{"compound": "gaseous CH3Cl⁺", "system": "doublet, cation of: chloromethane", "method": "ωB97X-D3(BJ)", "energy of zero-point vibrations [eV]": 0.925, "lowest harmonic frequency [1/cm]": 482, "maximum harmonic vibrational wavenumber [1/cm]": 3131}
{"compound": "InGaZnO₄ in the R3m structure with 11.1% Sb occupancy of the Zn positions (dopant density 1.4×10²¹ cm⁻³)", "system": "Ga/Zn layer-ordered crystal, periodic neutral dopants, pristine r2SCAN cell, no SOC", "method": "TASK on r²SCAN geometries", "remark": "the same calculation in HSE06 missed its lab check", "EF − EV [eV]": 4.100, "optical band gap widening [eV]": 1.444, "optical effective mass of the conduction electrons [m_0]": 0.521, "plasma energy Ep without background dielectric screening [eV]": 1.90}
{"compound": "amorphous Al2O3 with 7.2 F per nm²", "system": "surface F atom (bonded to Al; 0.1 Å below the adsorbate-free surface's top heavy atom) beside intact adsorbed TiCl4, coverage 0.90 per nm²", "method": "HSE06 ΔSCF on r²SCAN+rVV10 geometries", "remark": "its lab check passed, but had no case like this; one small patch, and a learned potential made the glass; the surface is metastable, as it has a lower form; partly dissociated, with a bond stretched by over 18%; a bond of the surface opens", "F 1s XPS peak position on a binding-energy scale zeroed at the adsorbate-free surface's vacuum level and calibrated with one measured line [eV]": 691.51}
{"compound": "a-GaZnO (Ga:Zn = 1:5)", "system": "O atom (bonded to 3 Zn; 1.79 Å from the defect) at interstitial H (charge -1; as a hydroxyl; nearest metals Ga at 2.4 Å, Zn at 2.5 Å, Zn at 2.5 Å, Zn at 2.6 Å and Zn at 3.0 Å)", "method": "r²SCAN", "remark": "not checked against measurements; a learned potential made the glass; it may ionize in a larger cell; metals trap two of the electrons, and in HSE06 such forms are almost never as stable as charge +1; includes a lasting rearrangement of the glass; without the cell's charged background, about 0.2 eV higher per unit of positive charge; with the core hole its sign may differ", "initial-state O 1s core-level shift (CLS) from the mean O binding energy in the defect-free film [eV]": -0.17, "defect-induced initial-state shift in the O 1s binding energy of the same atom [eV]": 0.34}
{"compound": "a-InZnO (In:Zn = 1:1)", "system": "O atom (neighbours Zn at 1.94 Å (which has 4 O), Zn at 1.96 Å (4 O), Zn at 2.04 Å (4 O), Zn at 2.05 Å (4 O); H at 2.23 Å; 2.23 Å from the defect) at interstitial H (charge 0; as H on metal; nearest metals Zn at 1.7 Å, In at 2.1 Å, Zn at 2.4 Å, Zn at 2.9 Å and In at 3.0 Å)", "method": "r²SCAN", "remark": "a learned potential made the glass; the structure isn't a minimum in HSE06; this form is never the stable one in HSE06", "¹⁷O isotropic hyperfine coupling constant [MHz]": -48.6, "principal value of A(¹⁷O) with the smallest magnitude [MHz]": -26.1, "¹⁷O hyperfine tensor eigenvalue of second-largest magnitude [MHz]": -26.3, "principal value of A(¹⁷O) with the largest magnitude [MHz]": -93.3}
{"compound": "Al-doped rutile TiO₂ with 2 Al replacing Ti and 1 O vacancy per 8 formula units", "system": "film orientation: (110), biaxial strain: +2%, space group: Cm, configuration: lowest in energy found, axes: ideal rutile with a ≤ b, conditions: single domain, 0 K, fixed strain", "method": "r²SCAN+rVV10 with PBEsol's Born charges and ε∞", "remark": "this method missed its lab check; the cell is polar, so this may be a frozen ferroelectric's response; undoped rutile TiO2 comes out much too soft", "smallest eigenvalue of the static dielectric tensor": 37.3, "middle eigenvalue of the static dielectric tensor": 46.5, "largest principal static dielectric constant": 81.8}
{"compound": "low-density amorphous structure of InGaZnO₄ at 5.24 grams per cubic centimetre", "system": "O atom (bonded to 2 In and 1 Zn at 1.87 to 2.16 Å), undefected host, quenched structure no. 7", "method": "HSE06 on r²SCAN geometries", "remark": "such values missed their lab check; a learned potential made the glass", "¹⁷O quadrupole coupling C_Q (eQV_zz/h) [MHz]": 4.80}
{"compound": "gas-phase reaction Ta(iPr)F4 → TaHF4 + propene", "method": "transition-state theory on CCSD(T)//PBE0-D3(BJ)", "remark": "not checked against measurements", "log10(k∞/s⁻¹) at 200 °C": -3.2, "log10(k∞/s⁻¹) at 300 °C": -0.5, "log10(k∞/s⁻¹) at 400 °C": 1.5}
{"compound": "diamond cubic Si", "space_group": "Fd-3m", "system": "interstitial Na, charge +1, no free-carrier scattering, 1e20 defects/cm³", "method": "PBEsol (partly with r²SCAN force constants) + T-matrix and Boltzmann transport", "remark": "the same calculation in r2SCAN missed its lab check on dopants that give free carriers", "phonon thermal conductivity at 300 K with mean free paths limited to 20 nm by boundary scattering [W/m·K]": 11.7, "phonon thermal conductivity at 300 K with mean free paths limited to 100 nm by boundary scattering [W/m·K]": 23.7, "phonon thermal conductivity at 300 K with mean free paths limited to 1000 nm by boundary scattering [W/m·K]": 46.0}
{"compound": "H2O adsorbed on bare cubic TaN(100), distorted", "system": "coverage 0.65 per nm², intact", "method": "rev-vdW-DF2", "remark": "the same calculation in r2SCAN+rVV10 missed its lab check; the thin slab distorts; the surface is metastable, as it has a lower form; at best metastable, as a reacted form is lower in r2SCAN+rVV10", "adsorption energy E_ads (negative = exothermic) [eV]": -0.91}
{"compound": "180° domain wall on (010) in polar orthorhombic (Pca21) HfO₂", "system": "tetragonal pattern kept, polar layers shifted by half a cell, -2% biaxial strain perpendicular to the polar axis", "method": "r²SCAN+rVV10", "remark": "not checked against measurements", "calculated bandgap (of a single domain, on the supercell's k-mesh) [eV]": 4.97, "calculated bandgap (with the walls, on the supercell's k-mesh) [eV]": 4.90, "valence band edge relative to the single-domain value [eV]": 0.07, "CBM shift with respect to the single domain [eV]": 0.00}
{"compound": "a-SiO₂ with 4.1 surface OH sites per nm²", "system": "band of the antisymmetric Si-Cl stretch of Cl bonded to Si (one mode per cell) at the reacting site after the step O-H* + SiHCl3 → O-SiHCl2* + HCl, computational cell 1.5 nm² in area", "method": "PBEsol", "remark": "one small patch, and a learned potential made the glass; the product may have lower forms", "mean bond distance of the stretching bonds [Å]": 2.041}